First-principles data

1. SrAlNbO5 (C2/c), neutral Al vacancy, 32-atom cell, from the pure elements: mBEEF (remark: doubtful: it includes the strain energy of another functional's geometry) formation energy 12.06 eV
2. ordered Rb0.8K0.2F (Immm), neutral fluorine vacancy (VF) (site 2 of 3), 30 atoms per supercell, pure elements as reference: r²SCAN+D3(BJ)-ATM (remark: doubtful: it includes the strain energy of another functional's geometry) formation energy 6.48 eV
3. TaW2SnS8 (Imm2), neutral Li interstitial, 24-atom cell, from the pure elements: SOGGA11 (remark: doubtful: it includes the strain energy of another functional's geometry) formation energy -1.61 eV
4. Ba3ZnO4 (R-3c), neutral Zn interstitial, 32-atom cell, from the pure elements: DFT (PBEsol) formation energy 2.65 eV
5. PbCdSn2Te4 (P2/m), neutral cadmium-on-lead antisite defect (CdPb), 32 atoms per supercell, pure elements as reference: DFT (PBEsol) formation energy 0.20 eV
6. IrNi5 (C2/m), neutral iridium-on-nickel antisite defect (IrNi) (site 1 of 3), 36-atom supercell, Ir-rich conditions: PET-OMat-S (machine-learned potential) formation energy 0.13 eV
7. ordered LaCd0.5Zn0.5AsO (P-4m2), neutral native oxygen interstitial (O_i), 32 atoms per supercell, pure elements as reference: DFT (r2SCAN) formation energy -1.96 eV
8. TiIr2Ga (I4/mmm), neutral boron in an interstitial position (B_i), 32 atoms per supercell, pure elements as reference: hybrid DFT (HSE06) (remark: doubtful: it includes the strain energy of another functional's geometry) formation energy 1.78 eV
9. ordered Mg0.4Cd0.2Zn0.4Se (P1), neutral selenium vacancy (VSe) (next to 4 Mg), 30 atoms per supercell, pure elements as reference: hybrid DFT (HSE06) (remark: doubtful: it includes the strain energy of another functional's geometry) formation energy 4.18 eV
10. Pd7ZnAs2Te2 (I4/mmm), neutral palladium vacancy (VPd) (6-fold site), 24 atoms per supercell, pure elements as reference: r²SCAN+rVV10 (remark: doubtful) formation energy 1.89 eV
11. Pd3AuTe8 (C2/m), neutral Te-on-Pd antisite (site 1 of 2), 36-atom cell, from the pure elements: DFT (r2SCAN) formation energy 1.56 eV
12. In2GaAsSb2 (P-4m2), neutral In-on-Ga antisite, 24-atom cell, from the pure elements: DFT (PBEsol) formation energy 0.13 eV
13. HfPtAl (P31m), neutral aluminum vacancy (VAl), 27 atoms per supercell, pure elements as reference: PET-OMAD-S (machine-learned potential) formation energy 2.25 eV
14. MgZn5SeTe5 (P3m1), neutral native zinc interstitial (Zn_i), 36 atoms per supercell, pure elements as reference: hybrid DFT (HSE06) (remark: doubtful: it includes the strain energy of another functional's geometry) formation energy 2.24 eV
15. InSnSe3 (P-1), neutral native tin interstitial (Sn_i), 30 atoms per supercell, pure elements as reference: DFT (PBEsol) formation energy -0.73 eV
16. Ru3GaAl2 (Cmmm), neutral ruthenium vacancy (VRu) (next to 6 Al and 2 Ga), 24 atoms per supercell, pure elements as reference: DFT (PBEsol) formation energy 1.49 eV
17. Mg3S2Se (Cc), neutral selenium-on-sulfur antisite defect (SeS) (site 2 of 2), 72 atoms per supercell, pure elements as reference: MACE-MPA-0 (machine-learned potential) formation energy 0.35 eV
18. ordered Hf0.5Zr0.5V2 (F-43m), neutral hafnium vacancy (Vac_Hf), 24 atoms per supercell, pure elements as reference: r²SCAN+SOC formation energy 2.94 eV
19. Sr2SiS4 (Ama2), neutral silicon vacancy (VSi), 28 atoms per supercell, pure elements as reference: MACE-MPA-0 (machine-learned potential) formation energy 4.39 eV
20. RuCo2Ni3Al6 (I4mm), neutral cobalt vacancy (VCo) (14-fold site), 24 atoms per supercell, pure elements as reference: DFT (PBEsol) formation energy 0.94 eV
21. KMgAgS2 (P2/c), neutral sulfur vacancy (VS), 40 atoms per supercell, pure elements as reference: DFT (r2SCAN) formation energy 3.07 eV
22. TaRh2 (P6_3/mmc), neutral rhodium vacancy (VRh) (14-fold site), 36-atom supercell, Rh-rich conditions: DFT (r2SCAN) formation energy 2.19 eV
23. ordered Mg0.25Zn0.75Se0.25Te0.75 (Cm), neutral native magnesium interstitial (Mg_i), 32 atoms per supercell, pure elements as reference: DFT (r2SCAN) formation energy 0.50 eV
24. WSSe (Pmma), neutral Se vacancy, 24-atom cell, from the pure elements: vdW-DF3-opt1 (remark: doubtful: it includes the strain energy of another functional's geometry) formation energy 3.06 eV
25. ordered Ga0.5Al0.5P0.625As0.375 (Pmm2), neutral native phosphorus interstitial (P_i), 32 atoms per supercell, pure elements as reference: DFT-LDA (remark: doubtful: it includes the strain energy of another functional's geometry) formation energy 2.80 eV
26. Ca3Pd2Ag (P4/mmm), neutral silver vacancy (VAg), 24 atoms per supercell, pure elements as reference: MACE-MPA-0 (machine-learned potential) formation energy 0.67 eV
27. ordered Li2MgSi0.5Ge0.5 (Cmm2), neutral magnesium vacancy (VMg) (site 3 of 3), 32 atoms per supercell, pure elements as reference: SevenNet-l3i5 (machine-learned potential) formation energy -0.26 eV
28. La2NiTiO6 (R-3), neutral Ni-on-La antisite, 30-atom cell, from the pure elements: hybrid DFT (HSE06) (remark: not the ground state; doubtful: it includes the strain energy of another functional's geometry) formation energy 8.97 eV
29. Ga7P3As4 (Imm2), neutral arsenic vacancy (VAs) (site 1 of 4), 28 atoms per supercell, pure elements as reference: r²SCAN+D4 (remark: doubtful: it includes the strain energy of another functional's geometry) formation energy 3.66 eV
30. Au15AgIn4 (P4/mmm), neutral In vacancy (site 2 of 2), 40-atom cell, from the pure elements: DFT (PBEsol) formation energy 0.91 eV
31. ordered Sn0.25Ge0.75 (R-3m), neutral germanium-on-tin antisite defect (GeSn), 32-atom supercell, Ge-rich conditions: SCAN+rVV10 (remark: doubtful: it includes the strain energy of another functional's geometry) formation energy 0.21 eV
32. IrCuIn4 (Fmmm), neutral indium-on-iridium antisite defect (InIr), 24 atoms per supercell, pure elements as reference: DFT (r2SCAN) (remark: doubtful) formation energy 1.39 eV